Simulation summary

P (phosphorus) [R-3m, No. 166], +1.2% strain applied along the [0001] axis | rVV10 | calculated smallest direct gap: 2.538 eV; vs expt.: unstrained P (A17, Cmce): band gap = 0.3 eV
C$_{8}$H$_{26}$Al$_{2}$N$_{4}$ [P-1, No. 2], 1.5 GPa | HSE06+D3(BJ) | calculated smallest direct gap: 5.173 eV
AlIn$_{3}$P$_{3}$As [Pm, No. 6] | HSE06 | calculated smallest direct gap: 1.432 eV
GaIn$_{3}$As$_{2}$Sb$_{2}$ [Pmm2, No. 25] | HSE06 | calculated smallest direct gap: 0.186 eV
zinc blende beryllium sulfide, (111) plane strained biaxially by -0.75% | DD-RSH-CAM | calculated smallest direct gap: 7.286 eV
KAg3ZnC6N6 [P312] | GW (G0W0 from HSE06) | calculated smallest direct gap: 5.162 eV
Ga5Al3As8 [Cm], at 8 GPa | PBE0@PBE | calculated smallest direct gap: 2.532 eV
C$_{14}$H$_{4}$S$_{12}$ [P-1, No. 2] | HSE06+D3 | calculated smallest direct gap: 2.158 eV
RbCN$_{5}$O$_{2}$ [Cc, No. 9] | GW (G0W0 from PBE) | calculated smallest direct gap: 6.373 eV
InSbS$_{3}$ [P3m1, No. 156] | HSE06+D3(BJ) | calculated smallest direct gap: 1.353 eV | m$_{h}$* (harmonic average over directions): 0.750 m_0
Pb$_{4}$As$_{2}$O [I4mm, No. 107], keeping the Ba$_{4}$As$_{2}$O lattice | HSE06 | calculated smallest direct gap: 0.635 eV
C10H10Ru [Pnma], +3% shear strain between [100] and [001] | rVV10 | calculated smallest direct gap: 3.131 eV